Compound; Symmetry; Functional; Remark; Harmonic mean of the directional hole effective masses [m_e]
C32H22CuN8O4S4; P1, #1; rVV10+SOC; doubtful; 3.146